DFT results

With HSE06 hybrid DFT, we obtain for monoclinic C12H12CuN4O4 [C2/c, No. 15] a computed direct band gap of 3.09 eV.

With r2SCAN meta-GGA, we obtain for hexagonal Fe3GaGe2Zr3 [P-62m, No. 189] a ρλ along the worst axis of 29.5 ×10⁻¹⁶ Ω m².

Calculations on CsCl-type AlDy with r2SCAN meta-GGA yield an optical absorption per unit volume of a small spherical particle in water between 400 and 700 nm of 12 μm²/μm³ and an optical absorption per unit volume of a small spherical particle in water between 700 and 1350 nm of 2.5 μm²/μm³.

Calculations on triclinic C10H10Cl2N2OS [P-1, No. 2] with r2SCAN+rVV10 yield a magnitude of e²qQ/h at the S site of 33.7 MHz and a frequency of the uppermost S NQR line of 18.7 MHz.

Calculations on hexagonal Fe6NiP4 [P-6m2, No. 187] with r2SCAN meta-GGA yield a g(E_F) of 0.51 per eV per atom.

Calculations on trigonal H2IN3Sr6 [P-3m1, No. 164] with r2SCAN shifted to the HSE06 gap yield an ordinary index n_o at 589 nm (E ⊥ c) of 2.34 and a refractive index n_c at 589 nm of 2.43.

Calculations on tetragonal Ag2BaBiS4 [I-42m, No. 121] with r2SCAN+rVV10 yield a minimum silver–sulfur bond distance d_min of 2.54 Å, a minimum bismuth–sulfur bond distance d_min of 2.73 Å and a minimum barium–sulfur bond distance d_min of 3.19 Å.

With r2SCAN+rVV10, we obtain for monoclinic K2NpPd2Se4 [C2/m, No. 12] a μ_0M_s of 0.15 T and a spin polarization at the Fermi level of 3 %.

With r2SCAN meta-GGA, we obtain for trigonal CSb6Ti10 [P-31m, No. 162] an average interband dielectric loss factor ε″ over the 800–2500 nm band of 38.

Calculations on tetragonal MgPd7Sb2 [I4/mmm, No. 139] with r2SCAN meta-GGA yield an average interband dielectric loss factor ε″ over the 800–2500 nm band of 35.

With r2SCAN meta-GGA, we obtain for La2Ag5Ga3 [Ibam] an electric field gradient V_zz at La of 5.38 ×10²¹ V/m², an electric field gradient asymmetry η at the lanthanum nucleus of 0.15, a magnitude of e²qQ/h at the La site of 26.8 MHz and a frequency of the uppermost La NQR line of 5.73 MHz.

Calculations on monoclinic Cu2Ge(PO4)2(OH)2·4H2O [P21/c, No. 14] with r2SCAN meta-GGA yield an energy separation to the next valence band of the same spin of 0.00 eV.